Calculated properties

| Formula | Symmetry | Functional | Remark | Net moment [μB per atom] |
|---|---|---|---|---|
| orthorhombic GdNi2Ga | Pnma | DFT (r2SCAN) | the magnetic order is undecided | 1.80 |
| monoclinic Bi3SeS3 | P21/m | r2SCAN+rVV10 | - | 0.00 |